{"formula": "tetragonal As2MnPdSr(100) slab", "sg": "I-4m2", "case": "4.2 Å thick", "xc": "HSEsol", "calculated energy gap [eV]": 0.00}
{"formula": "Sc4Ir3", "sg": "R-3m", "case": "Nb substituting for Sc (7-fold site), 1 in 16", "xc": "r²SCAN", "energy of substitution [eV]": 0.73}